First-principles data

According to DFT (PBEsol), ZnGeN2 (space group Ima2) (at 5 GPa) has a N(E) within ~0.2 eV of EF of 0.114 states/eV per atom.